Relaxed structures from a DFT study of these cases:
- bis(1-dimethylamino-2-propoxo)nickel adsorbed on amorphous Si3N4 with 4.3 NH2 and 4.3 NH per nm²
- the reaction N-H* + Ni(dmap)2 → N-Ni(dmap)* + Hdmap (Ni(dmap)2 = bis(1-dimethylamino-2-propoxo)nickel) on amorphous Si3N4 with 4.3 NH2 and 4.3 NH per nm²

They can include metastable forms and reference structures, such as a clean host or a free molecule. Learned potentials proposed many of the starting structures, and made any amorphous part.

A slab (C10H80N94NiO2Si62), relaxed in r2SCAN+rVV10 with the first 78 atoms held:
249
Lattice="14.8504 0 0 -0.2059 15.6823 0 0 0 32.5" pbc="T T F"
H 13.02 4.703 6
H 5.492 12.544 6
H 11.577 2.737 6.169
H 2.224 5.796 6.18
H 4.048 10.578 6.169
H 9.546 13.637 6.18
H 4.895 0.087 6.398
H 6.408 2.757 6.418
H 12.217 7.928 6.398
H 13.73 10.598 6.418
H 0.223 4.558 6.589
H 7.545 12.399 6.589
H 4.157 3.87 6.727
H 11.479 11.711 6.727
H 0.017 7.137 6.786
H 7.34 14.978 6.786
Si 12.192 3.86 6.898
Si 4.664 11.701 6.898
H 9.923 7.277 7.009
H 2.395 15.118 7.009
H 13.265 0.943 7.178
H 5.736 8.784 7.178
N 12.342 7.451 7.282
N 4.814 15.292 7.282
H 1.965 1.413 7.474
N 8.97 2.868 7.483
N 0.587 4.529 7.536
Si 2.178 5.07 7.478
H 9.287 9.254 7.474
N 1.441 10.709 7.483
N 7.909 12.37 7.536
Si 9.501 12.911 7.478
N 3.631 4.099 7.553
H 8.647 6.42 7.608
H 5.314 6.986 7.606
N 10.953 11.94 7.553
H 1.118 14.262 7.608
H 12.636 14.827 7.606
Si 7.124 2.7 7.714
N 10.98 4.927 7.706
Si 14.446 10.541 7.714
N 3.452 12.768 7.706
N 5.484 6.014 7.828
N 12.807 13.855 7.828
Si 10.975 6.671 7.867
Si 13.918 7.426 7.882
Si 3.447 14.512 7.867
Si 6.389 15.267 7.882
N 8.33 5.551 8.019
N 0.802 13.392 8.019
N 13.073 3.293 8.276
N 5.545 11.134 8.276
N 2.119 1.667 8.433
Si 9.514 4.366 8.401
N 9.441 9.508 8.433
Si 1.986 12.207 8.401
N 6.909 1.189 8.522
Si 13.011 1.568 8.501
N 14.232 9.03 8.522
Si 5.483 9.41 8.501
Si 4.238 5.205 8.708
Si 11.56 13.046 8.708
Si 14.318 4.451 8.774
Si 6.811 5.541 8.783
N 2.79 6.118 8.84
Si 6.79 12.292 8.774
Si 14.133 13.382 8.783
N 10.112 13.959 8.84
Si 9.845 1.893 8.914
N 6.641 3.792 8.904
Si 2.317 9.734 8.914
N 13.964 11.633 8.904
N 11.346 1.037 8.985
N 3.818 8.878 8.985
N 14.023 6.166 9.137
N 6.495 14.007 9.137
N 10.729 7.092 9.543
N 3.201 14.934 9.543
Si 3.161 1.05 9.63
N 14.381 1.143 9.566
Si 0.951 2.172 9.62
N 6.868 8.943 9.572
Si 10.465 8.86 9.624
Si 8.269 9.999 9.621
N 9.86 3.396 9.788
Si 2.98 7.551 9.791
N 2.345 11.223 9.777
Si 10.206 15.389 9.833
N 9.016 0.723 9.887
N 1.546 8.525 9.939
N 4.626 1.762 10.049
N 0.454 3.776 10.023
N 11.955 9.507 9.993
Si 12.881 10.915 10.035
N 7.759 11.606 9.994
Si 5.546 3.212 10.109
Si 7.374 1.164 10.229
Si -0.117 8.883 10.209
N 4.507 4.573 10.28
N 12.004 12.351 10.341
N 13.749 14.197 10.319
N 6.432 6.276 10.426
N 2.106 1.794 10.826
Si 13.808 6.291 10.833
N 9.463 9.667 10.813
Si 6.306 14.231 10.821
Si 7.063 7.781 10.944
Si 14.317 15.678 10.904
Si 11.006 6.224 11.112
N 14.142 10.281 11.07
Si 3.514 14.115 11.098
N 6.79 2.6 11.167
N 3.987 7.421 11.207
N 13.712 7.911 11.249
N 6.373 0.161 11.252
N 12.5 5.282 11.26
Si 4.95 5.892 11.327
N 5.023 13.224 11.315
Si 2.714 11.25 11.427
N 10.832 15.186 11.445
Si 10.175 3.358 11.451
Si 13.054 13.171 11.508
Si 4.938 1.046 11.646
Si 12.284 8.825 11.595
Si 8.052 12.194 11.596
N 7.759 13.838 11.561
Si 0.697 4.249 11.698
N 0.367 5.881 11.666
N 8.466 7.212 11.744
N 2.456 12.921 11.705
N 0.883 15.073 11.654
N 11.713 2.599 11.787
N 9.969 5.032 11.832
N 4.269 10.539 11.779
N 11.116 7.653 12.133
Si 4.579 8.835 12.17
Si 10.051 10.501 12.233
N 9.661 12.166 12.196
N 3.552 15.518 12.172
N 13.674 0.675 12.269
Si 11.933 0.901 12.251
Si 2.608 2.453 12.343
N 6.301 8.62 12.285
Si 12.715 3.913 12.372
Si 5.251 11.854 12.401
N 14.488 12.523 12.367
Si 1.005 13.528 12.402
H 7.93 14.314 12.442
N 9.134 2.457 12.462
N 2.208 4.081 12.512
N 11.708 10.174 12.549
N 1.613 10.476 12.489
Si -0.043 10.844 12.517
Si 10.445 13.747 12.521
N 14.36 3.361 12.607
H 0.395 6.334 12.571
N 6.92 11.345 12.605
N 4.298 2.269 12.724
Si 7.531 2.924 12.702
H 4.708 3.211 12.699
Si 8.623 5.729 12.668
H 2.069 6.968 12.735
N 4.757 5.355 12.905
Si 9.537 7.965 12.878
N 12.094 13.493 12.895
Si 1.923 15.654 12.896
N 7.444 4.593 13.071
H 9.614 1.939 13.194
H 6.489 4.963 13.236
Si 7.256 9.761 13.244
H 2.027 9.909 13.219
Si 14.651 1.775 13.269
N 9.019 9.568 13.331
N 1.567 1.517 13.386
Si 3.191 5.183 13.449
H 12.115 10.358 13.459
N 2.174 6.562 13.664
H 12.416 13 13.715
N 3.933 8.756 13.796
N 9.461 14.288 13.821
N 11.348 0.88 13.897
N 12.213 4.482 13.927
N 1.532 14.296 13.897
H 7.334 1.021 13.996
N 6.98 1.97 14.044
H 11.282 4.874 13.962
N 9.183 6.71 14.007
N 14.143 10.214 13.999
N 4.663 12.346 13.957
H 4.518 13.341 14.064
H 5.981 1.909 14.185
H 2.628 7.326 14.154
H 14.288 9.222 14.152
H 9.553 15.21 14.217
H 4.371 7.988 14.297
H 4.205 9.6 14.293
H 11.63 0.046 14.402
H 11.729 1.668 14.409
H 9.013 13.61 14.416
H 2.211 13.817 14.474
H 12.357 3.842 14.698
H 0.331 5.729 14.663
H 5.167 11.973 14.75
H 3.911 1.86 14.848
H 5.269 3.872 14.8
H 9.767 6.401 14.768
H 14.46 10.71 14.823
N 14.048 1.688 14.891
N 6.603 9.71 14.854
H 5.597 6.256 15.01
H 13.75 0.752 15.139
O 3.366 4.617 15.122
H 6.499 8.765 15.206
H 14.326 4.32 15.306
C 14.685 5.316 15.537
H 7.197 10.205 15.51
H 14.754 1.963 15.576
C 4.732 4.384 15.595
H 2.856 0.837 15.832
C 3.747 1.464 15.847
H 13.838 5.951 15.823
C 5.44 5.683 15.922
H 1.919 6.883 15.926
H 4.618 0.872 16.159
Ni 2.089 3.808 16.386
H 6.42 5.469 16.355
N 0.819 5.248 16.638
H 4.853 6.26 16.643
N 3.53 2.56 16.806
C 4.662 3.511 16.835
C 1.442 6.566 16.844
H 5.611 2.97 16.95
H 13.784 3.263 17.112
H 0.672 7.295 17.122
O 0.931 2.751 17.269
H 2.176 6.498 17.647
H 4.516 4.139 17.719
C 14.641 3.387 17.796
C 0.138 4.85 17.903
H 2.545 1.28 18.145
H 14.125 5.506 18.074
C 3.383 1.969 18.151
H 4.309 1.443 18.411
H 0.857 4.985 18.717
H 3.184 2.752 18.879
H 14.087 1.709 19.013
C 14.273 2.777 19.136
H 13.37 3.236 19.548
H 0.241 2.903 19.849

A slab (C10H80N94NiO2Si62), relaxed in r2SCAN+rVV10 with the first 78 atoms held:
249
Lattice="14.8504 0 0 -0.2059 15.6823 0 0 0 32.5" pbc="T T F"
H 13.02 4.703 6
H 5.492 12.544 6
H 11.577 2.737 6.169
H 2.224 5.796 6.18
H 4.048 10.578 6.169
H 9.546 13.637 6.18
H 4.895 0.087 6.398
H 6.408 2.757 6.418
H 12.217 7.928 6.398
H 13.73 10.598 6.418
H 0.223 4.558 6.589
H 7.545 12.399 6.589
H 4.157 3.87 6.727
H 11.479 11.711 6.727
H 0.017 7.137 6.786
H 7.34 14.978 6.786
Si 12.192 3.86 6.898
Si 4.664 11.701 6.898
H 9.923 7.277 7.009
H 2.395 15.118 7.009
H 13.265 0.943 7.178
H 5.736 8.784 7.178
N 12.342 7.451 7.282
N 4.814 15.292 7.282
H 1.965 1.413 7.474
N 8.97 2.868 7.483
N 0.587 4.529 7.536
Si 2.178 5.07 7.478
H 9.287 9.254 7.474
N 1.441 10.709 7.483
N 7.909 12.37 7.536
Si 9.501 12.911 7.478
N 3.631 4.099 7.553
H 8.647 6.42 7.608
H 5.314 6.986 7.606
N 10.953 11.94 7.553
H 1.118 14.262 7.608
H 12.636 14.827 7.606
Si 7.124 2.7 7.714
N 10.98 4.927 7.706
Si 14.446 10.541 7.714
N 3.452 12.768 7.706
N 5.484 6.014 7.828
N 12.807 13.855 7.828
Si 10.975 6.671 7.867
Si 13.918 7.426 7.882
Si 3.447 14.512 7.867
Si 6.389 15.267 7.882
N 8.33 5.551 8.019
N 0.802 13.392 8.019
N 13.073 3.293 8.276
N 5.545 11.134 8.276
N 2.119 1.667 8.433
Si 9.514 4.366 8.401
N 9.441 9.508 8.433
Si 1.986 12.207 8.401
N 6.909 1.189 8.522
Si 13.011 1.568 8.501
N 14.232 9.03 8.522
Si 5.483 9.41 8.501
Si 4.238 5.205 8.708
Si 11.56 13.046 8.708
Si 14.318 4.451 8.774
Si 6.811 5.541 8.783
N 2.79 6.118 8.84
Si 6.79 12.292 8.774
Si 14.133 13.382 8.783
N 10.112 13.959 8.84
Si 9.845 1.893 8.914
N 6.641 3.792 8.904
Si 2.317 9.734 8.914
N 13.964 11.633 8.904
N 11.346 1.037 8.985
N 3.818 8.878 8.985
N 14.023 6.166 9.137
N 6.495 14.007 9.137
N 10.729 7.092 9.543
N 3.201 14.934 9.543
Si 3.138 1.025 9.627
N 14.388 1.166 9.558
Si 0.962 2.193 9.615
Si 10.461 8.868 9.628
N 6.861 9.006 9.555
Si 8.283 10.035 9.616
N 9.864 3.391 9.788
Si 2.902 7.545 9.836
N 2.334 11.23 9.789
Si 10.225 15.387 9.837
N 9.028 0.709 9.891
N 1.499 8.55 9.892
N 4.623 1.683 9.998
Si 5.543 3.094 10.038
N 0.447 3.79 9.997
N 11.945 9.525 9.999
Si 12.865 10.937 10.04
N 7.763 11.629 10.003
Si 7.382 1.082 10.216
Si 14.704 8.927 10.217
N 4.679 4.533 10.344
N 6.422 6.383 10.316
N 11.998 12.374 10.345
N 13.738 14.224 10.318
N 2.15 1.868 10.806
Si 13.797 6.345 10.823
N 9.47 9.707 10.807
Si 6.26 14.183 10.821
Si 14.521 0.027 10.893
Si 6.988 7.873 10.894
N 6.794 2.483 11.091
Si 11.021 6.26 11.102
N 14.113 10.326 11.096
Si 3.485 14.097 11.096
N 4.968 13.16 11.247
N 6.356 0.112 11.255
N 12.508 5.326 11.271
N 13.679 7.954 11.255
Si 10.189 3.416 11.45
Si 5.722 5.367 11.51
N 3.518 7.366 11.454
Si 2.655 11.26 11.455
Si 13.039 13.21 11.514
N 10.841 15.212 11.457
Si 4.922 1.009 11.612
Si 0.705 4.341 11.619
N 0.392 5.976 11.591
N 8.428 7.306 11.615
Si 12.246 8.856 11.616
Si 8.015 12.183 11.628
N 7.703 13.816 11.595
N 0.911 15.144 11.592
N 11.714 2.661 11.834
N 9.955 5.093 11.762
N 4.179 10.506 11.847
N 2.415 12.936 11.756
N 11.074 7.673 12.143
N 3.544 15.511 12.139
N 2.31 4.331 12.235
N 9.623 12.173 12.243
N 13.697 0.744 12.263
Si 11.946 0.945 12.272
Si 2.694 2.666 12.258
N 6.167 8.591 12.257
Si 4.415 8.786 12.27
Si 10.007 10.507 12.262
Si 12.74 3.984 12.399
N 7.165 4.75 12.38
Si 8.519 5.783 12.427
Si 5.197 11.839 12.409
N 14.479 12.593 12.39
Si 0.985 13.627 12.436
N 9.09 2.652 12.516
Si 7.452 3.067 12.535
Si 3.104 5.923 12.537
H 0.528 6.463 12.47
N 1.555 10.501 12.529
Si -0.086 10.909 12.546
Si 10.419 13.767 12.538
H 7.846 14.303 12.474
N 4.342 2.333 12.585
N 14.402 3.465 12.582
N 11.658 10.181 12.583
N 6.861 11.317 12.601
Si 2.132 0.12 12.833
Si 9.461 7.962 12.839
N 4.755 5.659 12.897
N 12.069 13.504 12.902
Si 14.698 1.882 13.223
H 9.498 2.051 13.223
Si 7.158 9.729 13.23
H 1.963 9.875 13.214
N 1.623 1.708 13.313
N 8.936 9.545 13.315
H 4.805 2.607 13.445
H 12.106 10.43 13.457
H 5.086 5.181 13.722
H 12.393 13.003 13.717
N 2.141 6.466 13.842
N 9.439 14.337 13.821
N 11.353 0.914 13.912
N 8.994 6.643 13.88
N 3.822 8.728 13.906
N 4.75 12.499 13.921
N 1.449 14.501 13.866
N 6.761 2.477 14.026
N 12.315 4.574 13.961
N 14.062 10.319 14.029
H 3.873 12.999 13.996
H 11.394 4.972 14.074
H 6.866 1.48 14.182
H 2.175 7.407 14.201
H 14.142 9.322 14.198
H 9.539 15.27 14.191
H 11.633 0.075 14.411
H 11.762 1.694 14.42
H 1.596 5.815 14.382
H 4.069 7.855 14.364
H 4.326 9.448 14.42
H 8.992 13.679 14.439
H 9.561 6.268 14.626
H 12.566 3.993 14.749
H 4.164 15.457 14.694
N 14.06 1.809 14.834
H 7.119 2.959 14.841
N 6.478 9.645 14.815
H 5.029 12.121 14.819
H 1.806 14.254 14.786
H 14.377 10.806 14.858
H 13.942 0.858 15.164
H 6.492 8.714 15.214
H 2.866 10.96 15.279
H 5.997 14.374 15.277
H 14.666 2.28 15.497
H 6.877 10.288 15.486
H 7.432 12.443 15.483
C 4.302 0.258 15.668
H 4.898 1.178 15.652
H 14.456 14.151 15.745
H 1.051 12.147 15.797
H 3.262 0.492 15.891
C 2.985 10.677 16.323
C 5.997 14.593 16.349
H 2.368 9.794 16.531
H 4.035 10.457 16.513
C 7.549 12.638 16.555
H 6.708 15.404 16.562
H 8.431 13.266 16.709
N 4.615 15.023 16.699
C 14.472 14.157 16.838
O 2.023 14.343 16.848
C 1.161 12.17 16.886
O 5.181 12.463 16.937
Ni 3.599 13.404 16.895
H 7.721 11.689 17.066
C 6.29 13.301 17.095
N 2.572 11.8 17.179
H 13.626 13.578 17.219
H 14.362 15.189 17.178
H 0.476 11.437 17.336
C 0.946 13.601 17.342
C 4.785 0.021 18.008
H 5.385 0.939 17.969
H 3.749 0.263 18.236
H 6.46 13.531 18.166
H 0.925 13.623 18.45
C 2.742 11.418 18.594
H 2.152 10.519 18.813
H 3.799 11.223 18.765
H 4.976 15.046 18.779
H 2.415 12.231 19.239

A slab (C10H80N94NiO2Si62), relaxed in r2SCAN+rVV10 with the first 78 atoms held:
249
Lattice="14.8504 0 0 -0.2059 15.6823 0 0 0 32.5" pbc="T T F"
H 13.02 4.703 6
H 5.492 12.544 6
H 11.577 2.737 6.169
H 2.224 5.796 6.18
H 4.048 10.578 6.169
H 9.546 13.637 6.18
H 4.895 0.087 6.398
H 6.408 2.757 6.418
H 12.217 7.928 6.398
H 13.73 10.598 6.418
H 0.223 4.558 6.589
H 7.545 12.399 6.589
H 4.157 3.87 6.727
H 11.479 11.711 6.727
H 0.017 7.137 6.786
H 7.34 14.978 6.786
Si 12.192 3.86 6.898
Si 4.664 11.701 6.898
H 9.923 7.277 7.009
H 2.395 15.118 7.009
H 13.265 0.943 7.178
H 5.736 8.784 7.178
N 12.342 7.451 7.282
N 4.814 15.292 7.282
H 1.965 1.413 7.474
N 8.97 2.868 7.483
N 0.587 4.529 7.536
Si 2.178 5.07 7.478
H 9.287 9.254 7.474
N 1.441 10.709 7.483
N 7.909 12.37 7.536
Si 9.501 12.911 7.478
N 3.631 4.099 7.553
H 8.647 6.42 7.608
H 5.314 6.986 7.606
N 10.953 11.94 7.553
H 1.118 14.262 7.608
H 12.636 14.827 7.606
Si 7.124 2.7 7.714
N 10.98 4.927 7.706
Si 14.446 10.541 7.714
N 3.452 12.768 7.706
N 5.484 6.014 7.828
N 12.807 13.855 7.828
Si 10.975 6.671 7.867
Si 13.918 7.426 7.882
Si 3.447 14.512 7.867
Si 6.389 15.267 7.882
N 8.33 5.551 8.019
N 0.802 13.392 8.019
N 13.073 3.293 8.276
N 5.545 11.134 8.276
N 2.119 1.667 8.433
Si 9.514 4.366 8.401
N 9.441 9.508 8.433
Si 1.986 12.207 8.401
N 6.909 1.189 8.522
Si 13.011 1.568 8.501
N 14.232 9.03 8.522
Si 5.483 9.41 8.501
Si 4.238 5.205 8.708
Si 11.56 13.046 8.708
Si 14.318 4.451 8.774
Si 6.811 5.541 8.783
N 2.79 6.118 8.84
Si 6.79 12.292 8.774
Si 14.133 13.382 8.783
N 10.112 13.959 8.84
Si 9.845 1.893 8.914
N 6.641 3.792 8.904
Si 2.317 9.734 8.914
N 13.964 11.633 8.904
N 11.346 1.037 8.985
N 3.818 8.878 8.985
N 14.023 6.166 9.137
N 6.495 14.007 9.137
N 10.729 7.092 9.543
N 3.201 14.934 9.543
Si 3.139 1.027 9.633
N 14.388 1.165 9.557
Si 0.959 2.193 9.611
Si 10.46 8.866 9.628
N 6.858 9.005 9.561
Si 8.283 10.032 9.617
N 9.862 3.39 9.787
Si 2.902 7.547 9.836
N 2.335 11.233 9.788
Si 10.224 15.386 9.838
N 9.028 0.707 9.887
N 1.499 8.55 9.89
N 4.614 1.697 10.03
Si 5.55 3.097 10.039
N 0.445 3.788 9.996
N 11.943 9.525 10.001
Si 12.866 10.936 10.04
N 7.769 11.63 9.998
Si 7.384 1.086 10.214
Si 14.703 8.924 10.217
N 4.674 4.53 10.343
N 6.413 6.38 10.322
N 12.002 12.375 10.344
N 13.746 14.225 10.317
N 2.139 1.863 10.806
Si 13.791 6.343 10.824
N 9.467 9.7 10.81
Si 6.275 14.186 10.822
Si 14.515 0.031 10.894
Si 6.981 7.868 10.898
N 6.798 2.486 11.08
Si 11.014 6.252 11.101
N 14.116 10.326 11.093
Si 3.503 14.107 11.107
N 6.36 0.111 11.244
N 12.501 5.321 11.269
N 13.675 7.953 11.252
N 4.985 13.168 11.275
Si 10.178 3.406 11.451
Si 5.71 5.362 11.519
N 3.517 7.378 11.456
Si 2.659 11.262 11.45
Si 13.045 13.209 11.511
N 10.839 15.206 11.458
Si 4.95 1.026 11.637
Si 0.695 4.342 11.619
N 0.382 5.974 11.593
N 8.417 7.298 11.622
Si 12.243 8.848 11.615
Si 8.029 12.181 11.621
N 7.72 13.817 11.594
N 0.901 15.152 11.616
N 11.708 2.657 11.829
N 9.945 5.085 11.761
N 4.184 10.507 11.836
N 2.432 12.941 11.764
N 11.069 7.665 12.141
Si 2.688 2.672 12.244
N 2.302 4.335 12.232
N 9.632 12.165 12.24
N 3.559 15.522 12.153
N 13.691 0.744 12.261
Si 11.938 0.943 12.271
N 6.161 8.589 12.265
Si 4.411 8.791 12.273
Si 10.012 10.498 12.263
Si 12.732 3.978 12.398
N 7.147 4.734 12.386
Si 8.506 5.767 12.427
Si 5.213 11.826 12.402
N 14.49 12.595 12.378
Si 0.994 13.626 12.427
N 9.084 2.63 12.513
Si 3.091 5.934 12.534
H 0.531 6.45 12.48
N 1.56 10.499 12.518
Si -0.079 10.91 12.54
Si 10.427 13.76 12.545
H 7.84 14.309 12.472
N 4.348 2.363 12.605
Si 7.441 3.038 12.553
N 14.397 3.461 12.582
N 11.661 10.17 12.586
N 6.875 11.306 12.586
Si 2.148 0.121 12.833
Si 9.461 7.948 12.84
N 4.737 5.666 12.905
N 12.078 13.499 12.897
Si 14.694 1.879 13.221
H 9.515 2.047 13.223
Si 7.167 9.72 13.224
H 1.97 9.903 13.229
N 1.628 1.708 13.314
N 8.941 9.535 13.318
H 12.121 10.433 13.452
H 4.585 2.387 13.588
H 5.003 5.113 13.709
H 12.409 13.023 13.724
N 2.091 6.513 13.798
N 11.327 0.922 13.899
N 8.997 6.627 13.881
N 3.818 8.764 13.913
N 9.486 14.294 13.868
N 1.475 14.488 13.881
N 6.829 2.344 13.998
N 12.303 4.558 13.962
N 14.072 10.337 14.027
N 4.788 12.414 13.966
H 11.374 4.934 14.083
H 3.855 12.785 14.08
H 2.217 7.446 14.162
H 14.167 9.346 14.218
H 9.44 15.251 14.176
H 11.534 0.073 14.414
H 11.741 1.689 14.421
H 4.09 7.926 14.418
H 4.215 9.549 14.42
H 8.874 13.66 14.353
H 1.73 5.854 14.47
H 7.452 1.82 14.599
H 6.232 2.886 14.619
H 9.583 6.244 14.609
H 2.06 14.104 14.61
H 12.575 3.982 14.747
H 5.05 11.83 14.749
N 14.053 1.795 14.828
N 6.527 9.65 14.836
H 14.382 10.849 14.844
H 5.084 0.539 15.019
H 6.733 5.267 14.97
H 13.902 0.846 15.148
H 6.352 8.705 15.154
H 1.806 3.732 15.342
H 3.202 1.749 15.456
H 14.65 2.261 15.501
H 7.146 10.09 15.508
H 8.403 3.98 15.676
H 9.702 1.932 15.881
C 6.512 5.606 15.981
C 5.114 0.245 16.067
H 5.453 5.839 16.077
H 7.131 6.489 16.176
H 4.256 15.058 16.217
H 5.932 15.676 16.335
C 1.858 3.868 16.426
C 3.289 1.794 16.544
O 4.255 3.932 16.518
H 1.859 4.936 16.653
Ni 5.77 2.949 16.82
C 8.25 4.09 16.754
N 4.666 1.364 16.916
H 0.968 3.429 16.886
N 6.844 4.54 16.943
H 2.549 1.105 16.974
O 7.297 1.954 17.042
C 9.692 2.05 16.968
C 3.13 3.242 16.976
H 8.944 4.851 17.138
H 10.574 2.625 17.264
H 9.76 1.058 17.418
C 8.402 2.725 17.408
H 3.071 3.281 18.083
C 4.714 0.933 18.328
C 6.625 5.051 18.31
H 5.575 5.322 18.407
H 4.085 0.045 18.469
H 8.446 2.859 18.508
H 7.255 5.933 18.485
H 5.748 0.706 18.58
H 4.351 1.734 18.971
H 6.87 4.282 19.04

A slab (C10H80N94NiO2Si62), relaxed in r2SCAN+rVV10 with the first 78 atoms held:
249
Lattice="14.8504 0 0 -0.2059 15.6823 0 0 0 32.5" pbc="T T F"
H 13.02 4.703 6
H 5.492 12.544 6
H 11.577 2.737 6.169
H 2.224 5.796 6.18
H 4.048 10.578 6.169
H 9.546 13.637 6.18
H 4.895 0.087 6.398
H 6.408 2.757 6.418
H 12.217 7.928 6.398
H 13.73 10.598 6.418
H 0.223 4.558 6.589
H 7.545 12.399 6.589
H 4.157 3.87 6.727
H 11.479 11.711 6.727
H 0.017 7.137 6.786
H 7.34 14.978 6.786
Si 12.192 3.86 6.898
Si 4.664 11.701 6.898
H 9.923 7.277 7.009
H 2.395 15.118 7.009
H 13.265 0.943 7.178
H 5.736 8.784 7.178
N 12.342 7.451 7.282
N 4.814 15.292 7.282
H 1.965 1.413 7.474
N 8.97 2.868 7.483
N 0.587 4.529 7.536
Si 2.178 5.07 7.478
H 9.287 9.254 7.474
N 1.441 10.709 7.483
N 7.909 12.37 7.536
Si 9.501 12.911 7.478
N 3.631 4.099 7.553
H 8.647 6.42 7.608
H 5.314 6.986 7.606
N 10.953 11.94 7.553
H 1.118 14.262 7.608
H 12.636 14.827 7.606
Si 7.124 2.7 7.714
N 10.98 4.927 7.706
Si 14.446 10.541 7.714
N 3.452 12.768 7.706
N 5.484 6.014 7.828
N 12.807 13.855 7.828
Si 10.975 6.671 7.867
Si 13.918 7.426 7.882
Si 3.447 14.512 7.867
Si 6.389 15.267 7.882
N 8.33 5.551 8.019
N 0.802 13.392 8.019
N 13.073 3.293 8.276
N 5.545 11.134 8.276
N 2.119 1.667 8.433
Si 9.514 4.366 8.401
N 9.441 9.508 8.433
Si 1.986 12.207 8.401
N 6.909 1.189 8.522
Si 13.011 1.568 8.501
N 14.232 9.03 8.522
Si 5.483 9.41 8.501
Si 4.238 5.205 8.708
Si 11.56 13.046 8.708
Si 14.318 4.451 8.774
Si 6.811 5.541 8.783
N 2.79 6.118 8.84
Si 6.79 12.292 8.774
Si 14.133 13.382 8.783
N 10.112 13.959 8.84
Si 9.845 1.893 8.914
N 6.641 3.792 8.904
Si 2.317 9.734 8.914
N 13.964 11.633 8.904
N 11.346 1.037 8.985
N 3.818 8.878 8.985
N 14.023 6.166 9.137
N 6.495 14.007 9.137
N 10.729 7.092 9.543
N 3.201 14.934 9.543
Si 3.139 1.027 9.627
N 14.389 1.168 9.559
Si 0.963 2.196 9.617
Si 10.459 8.866 9.629
N 6.858 9.013 9.557
Si 8.284 10.035 9.616
N 9.861 3.387 9.786
Si 2.906 7.546 9.841
N 2.324 11.234 9.784
Si 10.224 15.386 9.838
N 9.028 0.708 9.891
N 1.502 8.553 9.898
N 4.624 1.683 9.997
Si 5.542 3.096 10.039
N 0.446 3.792 10.001
N 11.945 9.526 9.996
Si 12.863 10.937 10.038
N 7.772 11.633 9.996
Si 7.383 1.084 10.216
Si 14.704 8.925 10.216
N 4.677 4.533 10.343
N 6.41 6.395 10.315
N 12 12.376 10.344
N 13.743 14.228 10.317
N 2.151 1.868 10.808
Si 13.802 6.343 10.826
N 9.471 9.711 10.808
Si 6.277 14.183 10.824
Si 14.515 0.034 10.896
Si 6.985 7.883 10.9
N 6.787 2.48 11.094
Si 11.028 6.256 11.096
N 14.11 10.325 11.094
Si 3.498 14.1 11.104
N 6.358 0.11 11.255
N 12.513 5.324 11.274
N 13.681 7.954 11.253
N 4.988 13.167 11.287
Si 10.187 3.413 11.448
Si 2.646 11.256 11.441
Si 5.719 5.374 11.508
N 3.528 7.371 11.46
Si 13.041 13.212 11.51
N 10.84 15.209 11.459
Si 4.929 1.016 11.613
Si 0.702 4.345 11.626
N 0.397 5.98 11.596
N 8.434 7.305 11.585
Si 12.248 8.853 11.611
Si 8.023 12.18 11.621
N 7.725 13.818 11.587
N 0.9 15.151 11.615
N 9.957 5.09 11.742
N 11.711 2.663 11.836
N 4.168 10.491 11.799
N 2.426 12.934 11.758
N 11.078 7.672 12.132
N 3.551 15.512 12.146
N 2.308 4.335 12.245
N 9.626 12.166 12.249
N 13.693 0.749 12.264
Si 11.942 0.949 12.274
Si 2.692 2.669 12.261
N 6.178 8.606 12.273
Si 4.432 8.785 12.279
Si 10.009 10.498 12.267
Si 12.731 3.989 12.414
N 7.163 4.754 12.37
Si 8.524 5.781 12.403
Si 5.199 11.78 12.371
N 14.486 12.596 12.378
Si 0.992 13.626 12.425
N 9.084 2.652 12.516
Si 7.446 3.07 12.538
Si 3.108 5.931 12.545
H 0.543 6.466 12.476
N 1.556 10.513 12.531
Si -0.086 10.913 12.539
Si 10.424 13.761 12.54
H 7.882 14.308 12.463
N 4.34 2.338 12.583
N 14.397 3.471 12.592
N 11.661 10.174 12.586
N 6.86 11.314 12.579
Si 2.144 0.121 12.838
Si 9.461 7.946 12.82
N 4.758 5.663 12.902
N 12.075 13.499 12.901
Si 14.696 1.885 13.226
H 9.496 2.077 13.242
H 1.938 9.839 13.184
N 1.622 1.705 13.315
N 8.949 9.526 13.32
Si 7.18 9.743 13.292
H 4.801 2.602 13.447
H 12.127 10.449 13.444
H 5.083 5.154 13.712
H 12.405 13.005 13.718
N 2.134 6.516 13.825
N 9.013 6.626 13.844
N 9.443 14.325 13.827
N 11.351 0.915 13.913
N 3.838 8.808 13.918
N 1.473 14.482 13.878
N 6.741 2.493 14.024
N 12.299 4.563 13.977
N 14.07 10.323 14.026
N 4.671 12.113 14.001
H 3.726 12.475 14.062
H 6.837 1.499 14.198
H 11.372 4.926 14.152
H 2.337 7.427 14.216
H 14.165 9.323 14.176
H 9.55 15.254 14.205
H 4.034 9.72 14.322
H 11.636 0.082 14.417
H 11.752 1.701 14.418
H 1.718 5.862 14.468
H 4.298 8.124 14.51
H 5.283 12.738 14.512
H 9.025 13.656 14.454
H 9.53 6.256 14.638
H 2.052 14.102 14.613
N 14.06 1.806 14.836
H 7.09 2.986 14.838
H 12.626 4.024 14.767
H 14.441 10.794 14.843
N 6.668 9.706 14.91
H 7.011 6.019 15.058
H 10.646 8.837 15.094
H 13.93 0.857 15.165
H 11.517 7.28 15.169
H 5.975 10.367 15.225
H 8.509 4.471 15.312
H 14.659 2.278 15.504
C 11.346 8.233 15.669
H 12.297 8.776 15.747
H 7.26 9.355 15.663
H 6.271 7.415 15.822
H 10.382 2.986 15.908
C 6.501 6.36 15.955
H 5.574 5.79 16.111
H 9.35 10.152 16.133
C 8.916 4.489 16.346
H 8.855 2.314 16.488
O 9.848 5.518 16.486
C 9.562 3.139 16.611
Ni 9.069 7.128 16.943
N 10.797 7.99 17.017
N 7.378 6.201 17.134
H 6.898 4.126 17.171
O 8.288 8.762 17.242
C 9.21 9.818 17.179
C 7.775 4.777 17.304
H 11.93 6.25 17.267
H 9.967 3.11 17.626
H 11.377 9.966 17.565
H 7.752 11.334 17.593
C 10.527 9.283 17.704
C 11.771 7.193 17.783
H 12.715 7.746 17.871
H 9.412 11.844 17.942
C 8.713 11.003 17.988
H 6.408 7.724 18.19
H 8.149 4.663 18.326
C 6.651 6.674 18.326
H 5.738 6.082 18.464
H 11.371 6.993 18.776
H 10.412 9.065 18.769
H 8.572 10.714 19.032
H 7.29 6.572 19.201
